Simulation summary

Within DD-r2SCAN, an interstitial vanadium atom in zincblende SiGe (alloy with ordered site occupancy, spin-only moment 2 μ_B at charge state +1, 1 μ_B at charge state 0, higher-energy metastable configuration at charge state +1) (remark: the spin is unsure; such values missed their lab check) is found to have a luminescence band width at 0 K for capture of an electron by the defect with charge +1 of 0.09 eV and an emission linewidth at 0 K for hole capture by the 0 charge state of 0.10 eV.

Within hybrid DFT (HSE06), Se on O's site in monoclinic HfO2 in P21/c (on the O site with 3 Hf neighbours at a mean 2.08 Å, net spin 1 μB at charge +3 and 0 μB at charge +2) (remark: it has rearranged away from the named sites; one charge is never the lowest (negative U); such values missed their lab check) is found to have a luminescence band width at 0 K for capture of an electron by the defect with charge +3 of 0.47 eV.

Within hybrid DFT (HSE06), a vacancy of O next to a vacancy of O in β-Ga2O3 in C2/m (on the O site with 3 Ga neighbours at a mean 1.91 Å and the O site with 4 Ga neighbours at a mean 2.01 Å, net spin 1 μB at charge +3 and 0 μB at charge +2, in a metastable form at charge +2) (remark: one charge is never the lowest (negative U); the pair isn't bound at some charges; such values missed their lab check) is found to have a luminescence band width at 0 K for capture of an electron by the defect with charge +3 of 0.45 eV.

A defect pair of selenium on a lattice site and antimony on a lattice site in silicon (spin magnetic moments of 0 and 1 μB in charge states +1 and 0, respectively) was studied in DFT (r2SCAN) (remark: it has rearranged away from the named sites; depends on the cell's size; such values missed their lab check), where its emission linewidth at 0 K for hole capture by the 0 charge state equals 0.07 eV.

A vanadium dopant on a silicon site in 4H-silicon carbide in P6₃mc, hexagonal (at the k site of Si, total magnetic moment 0 μ_B for q = +1 and 1 μ_B for q = 0) was studied in DFT (r2SCAN) (remark: such values missed their lab check), where its luminescence band width at 0 K for capture of an electron by the defect with charge +1 equals 0.40 eV and its emission linewidth at 0 K for hole capture by the 0 charge state equals 0.39 eV.

A vacancy of N in beta-Si3N4 in P63/m (on the N site with 3 Si neighbours at a mean 1.73 Å, net spin 0 μB at charge +3 and 1 μB at charge +2) was studied in DFT (r2SCAN) (remark: one charge is never the lowest (negative U); such values missed their lab check), where its luminescence band width at 0 K for capture of an electron by the defect with charge +3 equals 0.64 eV.

Within HISS, a bismuth dopant on an indium site in bixbyite indium sesquioxide (In site with 6 O ligands, mean bond length 2.19 Å, net spin moment 0 μB when the charge is +2 and 1 μB when it is +1, metastable geometry at charge +2) (remark: the host also self-traps holes; such values missed their lab check) is found to have an emission linewidth at 0 K for hole capture by the +1 charge state of 0.58 eV.

Within DD-r2SCAN, a defect pair of an oxygen vacancy and a silicon dopant on a gallium site in IGZO in P2/m, monoclinic (cation-ordered structure, O site coordinated by 1 Ga + 3 In, average distance 2.15 Å, total magnetic moment 1 μB for q = +2 and 0 μB for q = +1, metastable configuration for q = +1) (remark: one charge is never the lowest (negative U); the pair isn't bound at some charges; such values missed their lab check) is found to have an emission linewidth at 0 K for hole capture by the +1 charge state of 0.46 eV.

A potassium dopant on a gallium site in gallium(III) nitride (spin magnetic moments of 0 and 1 μB in charge states +2 and +1, respectively) was studied in hybrid DFT (HSE06) (remark: the spin is unsure; may be a broken-symmetry spin state; such values missed their lab check), where its luminescence band width at 0 K for capture of an electron by the defect with charge +2 equals 0.29 eV.

An interstitial copper atom in alpha-quartz silicon dioxide (total magnetic moment 1 μB for q = 0 and 0 μB for q = -1, metastable configuration at q = -1) was studied in DD-r2SCAN (remark: one charge is never the lowest (negative U); such values missed their lab check), where its luminescence band width at 0 K for capture of an electron by the defect with charge 0 equals 0.68 eV and its emission linewidth at 0 K for hole capture by the -1 charge state equals 0.67 eV.

An interstitial hydrogen atom in HZO in Pc, monoclinic (spin magnetic moments of 0 and 1 μB in charge states +1 and 0, respectively) was studied in hybrid DFT (HSE06) (remark: one charge is never the lowest (negative U); the host also self-traps holes; such values missed their lab check), where its emission linewidth at 0 K for hole capture by the 0 charge state equals 0.63 eV.

A cobalt dopant on an aluminum site in aluminum arsenide (spin magnetic moments of 2 and 3 μB in charge states 0 and -1, respectively) was studied in DFT (r2SCAN) (remark: such values missed their lab check), where its luminescence band width at 0 K for capture of an electron by the defect with charge 0 equals 0.13 eV.